Calculated properties

Compound & Space group & Case & Method & Remark & Result \\
\hline
alpha-quartz silicon dioxide & - & Na-Al pair (Na$_\text{i}$–Al$_\text{Si}$), charge -1, spin 1/2, about C1 symmetry, nucleus: O with 2 Si at 1.59 to 1.78 Å and 1 Na at 2.39 Å, 1.78 Å from the atom with the most spin & DD-PBE0 on HSE06 geometries & this charge is never the stable one & ¹⁷O A$_{iso}$ -133 MHz; electron–nuclear dipolar coupling constant T for ¹⁷O (A∥ = A$_{iso}$ + 2T) -18.2 MHz; ¹⁷O C$_{Q}$ -4.06 MHz; site spin magnetisation (Voronoi-cell integration) 0.134 electrons \\
baddeleyite (zirconium oxide) & - & Sc-Ga pair (Sc$_\text{Zr}$–Ga$_\text{Zr}$), charge -1, spin 1/2, about C1 symmetry, nucleus: O with 1 Ga at 2.11 Å, 1 Zr at 2.28 Å and 1 Sc at 2.29 Å, with the most spin & r2SCAN on HSE06 geometries & this charge is never the stable one; in a test radical the isotropic part was over 25% off the all-electron value & ¹⁷O A$_{iso}$ -97.7 MHz; electron–nuclear dipolar coupling constant T for ¹⁷O (A∥ = A$_{iso}$ + 2T) -123 MHz \\
anatase TiO2 & I41/amd & N on O's site next to Y on Ti's site, charge +1, spin 1/2, about Cs symmetry, nucleus: O with 1 N at 1.34 Å and 3 Ti at 2.03 to 2.66 Å, 1.34 Å from the atom with the most spin & PBEsol on HSE06 geometries & - & ¹⁷O A$_{iso}$ -14.4 MHz; electron–nuclear dipolar coupling constant T for ¹⁷O (A∥ = A$_{iso}$ + 2T) -52.1 MHz; ¹⁷O C$_{Q}$ -9.53 MHz; site spin magnetisation (Voronoi-cell integration) 0.302 electrons \\
alpha-aluminium oxide & R-3c & Mg-Ga pair (Mg$_\text{Al}$–Ga$_\text{Al}$), charge +2, spin 3/2, about C1 symmetry, nucleus: O with 4 Al at 1.87 to 2.02 Å, 4.59 Å from the atom with the most spin & PBEsol on HSE06 geometries & - & ¹⁷O A$_{iso}$ -4.26 MHz; electron–nuclear dipolar coupling constant T for ¹⁷O (A∥ = A$_{iso}$ + 2T) -8.71 MHz; ¹⁷O C$_{Q}$ -1.16 MHz; site spin magnetisation (Voronoi-cell integration) 0.161 electrons \\
β-gallia & - & Li-Cl pair (Li$_\text{Ga}$–Cl$_\text{O}$), charge +1, spin 1, on the Ga site with 4 O at a mean 1.84 Å and the O site with 3 Ga at a mean 1.91 Å, about Cs symmetry, nucleus: O with 1 Li at 1.84 Å and 2 Ga at 1.89 to 1.99 Å, with the most spin, mean of 2 alike & DFT-HSE06 & - & ¹⁷O A$_{iso}$ -30.7 MHz; electron–nuclear dipolar coupling constant T for ¹⁷O (A∥ = A$_{iso}$ + 2T) -60.4 MHz; ¹⁷O C$_{Q}$ -11.7 MHz; electric field gradient asymmetry parameter 0.59; site spin magnetisation (Voronoi-cell integration) 0.783 electrons; integrated s spin density inside the atomic PAW sphere 0.013 electrons \\
monoclinic hafnium dioxide & - & Nb-Ba pair (Nb$_\text{Hf}$–Ba$_\text{Hf}$), charge 0, spin 1/2, about C1 symmetry, nucleus: O with 3 Hf at 2.05 to 2.12 Å, 2.66 Å from the atom with the most spin & r2SCAN on HSE06 geometries & this charge is never the stable one; in a test radical the isotropic part was over 25% off the all-electron value & ¹⁷O A$_{iso}$ -7.69 MHz; electron–nuclear dipolar coupling constant T for ¹⁷O (A∥ = A$_{iso}$ + 2T) -4.86 MHz \\
ordered Hf$_{0.5}$Zr$_{0.5}$O$_{2}$ & Pc & vacancy-W pair (Va$_\text{O}$–W$_\text{Hf}$), polar orthorhombic phase, Hf and Zr in alternate (001) planes, charge +3, spin 1/2, on the O site with 2 Hf and 2 Zr at a mean 2.19 Å, about C1 symmetry, nucleus: O with 1 W at 2.07 Å, 1 Hf at 2.23 Å and 2 Zr at 2.26 to 2.52 Å, 2.07 Å from the atom with the most spin & DD-PBE0 on HSE06 geometries & - & ¹⁷O A$_{iso}$ -1.22 MHz; electron–nuclear dipolar coupling constant T for ¹⁷O (A∥ = A$_{iso}$ + 2T) -7.25 MHz; ¹⁷O C$_{Q}$ 1.40 MHz; site spin magnetisation (Voronoi-cell integration) 0.059 electrons \\
rutile germanium oxide & - & Fe substituting for Ge, charge 0, spin 1, about D2h symmetry, nucleus: O with 1 Fe at 1.87 Å and 2 Ge at 1.87 to 1.91 Å, 1.87 Å from the atom with the most spin, mean of 4 alike & PBEsol on HSE06 geometries & - & ¹⁷O A$_{iso}$ -1.61 MHz; electron–nuclear dipolar coupling constant T for ¹⁷O (A∥ = A$_{iso}$ + 2T) -7.27 MHz; ¹⁷O C$_{Q}$ 6.73 MHz; site spin magnetisation (Voronoi-cell integration) 0.060 electrons \\